{"formula": "cubic niobium (Nb)", "sg": "Im-3m, cubic", "case": "sulfur interstitial at a screw dislocation with Burgers vector b = 1/2⟨111⟩, Burgers vector 1/2⟨111⟩, line along ⟨111⟩, one defect per 8.5 Å of line", "xc": "RPBE on PBEsol geometries", "remark": "the same calculation in r2SCAN missed its lab check in other metals", "defect–dislocation binding energy, positive for attraction [eV]": 0.54}
{"formula": "cubic carbon (C)", "sg": "Fd-3m, cubic", "case": "O interstitial at the 90° Shockley partial dislocation, Burgers vector 1/6⟨112⟩, line along ⟨110⟩, glide plane (111), core structure: glide set, with the double-period reconstruction, one defect per 10.1 Å of line", "xc": "r2SCAN meta-GGA", "remark": "this method missed its lab check in Si", "binding energy to the dislocation in charge state 0 (positive = attractive) [eV]": 5.88}
{"formula": "cubic silicon (Si)", "sg": "Fd-3m, cubic", "case": "Si-site Re impurity at the 30-degree Shockley partial dislocation, Burgers vector 1/6⟨112⟩, line along ⟨110⟩, glide plane (111), core structure: glide set, with its core atoms paired along the line, one defect per 15.4 Å of line", "xc": "HSE06 on r2SCAN geometries", "remark": "the same calculation in r2SCAN missed its lab check", "defect–dislocation interaction energy, attraction counted as positive, Fermi energy 0.16 eV above the valence band edge [eV]": 0.55, "defect–dislocation interaction energy, attraction counted as positive, Fermi energy 1.11 eV above the valence band edge [eV]": 0.46}
{"formula": "cubic silicon carbide (SiC)", "sg": "F-43m, cubic", "case": "interstitial Li at the perfect screw dislocation, Burgers vector 1/2⟨110⟩, line along ⟨110⟩, core structure: glide set, reconstructed with a double period, one defect per 12.3 Å of line", "xc": "HSE06 on r2SCAN geometries", "remark": "the same calculation in r2SCAN missed its lab check in Si", "binding energy to the dislocation in charge state +1 (positive = attractive) [eV]": 0.71}
{"formula": "cubic germanium (Ge)", "sg": "Fd-3m, cubic", "case": "Co interstitial at the 30° Shockley partial dislocation, Burgers vector 1/6⟨112⟩, line along ⟨110⟩, glide plane (111), core structure: glide set, with its core atoms paired along the line, one defect per 16.1 Å of line", "xc": "HSE06 on r2SCAN geometries", "remark": "the same calculation in r2SCAN missed its lab check in Si; an electronic state is unsure", "binding energy to the dislocation in charge state +1 (positive = attractive) [eV]": 0.23, "binding energy to the dislocation in charge state 0 (positive = attractive) [eV]": 0.58}
{"formula": "cubic aluminum antimonide (AlSb)", "sg": "F-43m, cubic", "case": "sulfur on the antimony sublattice at the Sb-core 30° Shockley partial dislocation, Burgers vector 1/6⟨112⟩, line along ⟨110⟩, glide plane (111), core structure: glide set, with its core atoms paired along the line, one defect per 17.5 Å of line", "xc": "HSE06 on r2SCAN geometries", "remark": "the same calculation in r2SCAN missed its lab check in Si; includes the potential of a charged line, which depends on the cell", "defect–dislocation binding energy at midgap EF, q = -1 at the core and q = +1 in the bulk, positive for attraction [eV]": 1.51, "binding energy to the dislocation in charge state +1 (positive = attractive) [eV]": 0.27, "binding energy to the dislocation in charge state -1 (positive = attractive) [eV]": 2.56}
{"formula": "cubic aluminum arsenide (AlAs)", "sg": "F-43m, cubic", "case": "Al-site Zn at the 30° As-core Shockley partial, Burgers vector 1/6⟨112⟩, line along ⟨110⟩, glide plane (111), core structure: glide set, with its core atoms paired along the line, one defect per 16.1 Å of line", "xc": "HSE06 on r2SCAN geometries", "remark": "the same calculation in r2SCAN missed its lab check in Si; includes the potential of a charged line, which depends on the cell", "binding energy to the dislocation in charge state -1 (positive = attractive) [eV]": 0.41}
{"formula": "GaAs", "sg": "F-43m", "case": "Al on Ga's site at the As core of the 30° Shockley partial, Burgers vector 1/6⟨112⟩, line along ⟨110⟩, glide plane (111), core structure: glide set, with its core atoms paired along the line, one defect per 16.0 Å of line", "xc": "dielectric-dependent r2SCAN hybrid on r2SCAN geometries", "remark": "the same calculation in r2SCAN missed its lab check in Si; only the best place tried, as it's hardly bound or is repelled", "binding energy to the dislocation in charge state 0 (positive = attractive) [eV]": 0.02}
{"formula": "cubic boron arsenide (BAs)", "sg": "F-43m, cubic", "case": "O_i at the 90° B-core Shockley partial, Burgers vector 1/6⟨112⟩, line along ⟨110⟩, glide plane (111), core structure: glide set, with the double-period reconstruction, one defect per 13.5 Å of line", "xc": "r2SCAN meta-GGA", "remark": "this method missed its lab check in Si", "defect–dislocation interaction energy, attraction counted as positive, Fermi energy 0.11 eV above the valence band edge [eV]": 2.34, "defect–dislocation interaction energy, attraction counted as positive, Fermi energy 0.54 eV above the valence band edge [eV]": 2.34}
{"formula": "cubic gold (Au)", "sg": "Fm-3m, cubic", "case": "Sn solute substituting for Au at the 60° dislocation with Burgers vector 1/2⟨110⟩, Burgers vector 1/2⟨110⟩, line along ⟨110⟩, glide plane (111), one defect per 8.7 Å of line", "xc": "r2SCAN on PBEsol geometries", "remark": "this method missed its lab check in other metals", "defect–dislocation binding energy, positive for attraction [eV]": 0.21}
{"formula": "cubic platinum (Pt)", "sg": "Fm-3m, cubic", "case": "substitutional In on the Pt site at the 1/2⟨110⟩ edge dislocation, Burgers vector 1/2⟨110⟩, line along ⟨112⟩, glide plane (111), one defect per 9.6 Å of line", "xc": "RPBE on PBEsol geometries", "remark": "the same calculation in r2SCAN missed its lab check in other metals", "defect–dislocation binding energy, positive for attraction [eV]": 0.46}
{"formula": "cubic aluminum phosphide (AlP)", "sg": "F-43m, cubic", "case": "Zn_i at the 30° P-core Shockley partial, Burgers vector 1/6⟨112⟩, line along ⟨110⟩, glide plane (111), core structure: glide set, with its core atoms paired along the line, one defect per 15.5 Å of line", "xc": "HSE06 on r2SCAN geometries", "remark": "the same calculation in r2SCAN missed its lab check in Si", "defect–dislocation interaction energy, attraction counted as positive, Fermi energy 1.08 eV above the valence band edge [eV]": 1.76, "defect–dislocation interaction energy, attraction counted as positive, Fermi energy 1.72 eV above the valence band edge [eV]": 3.04}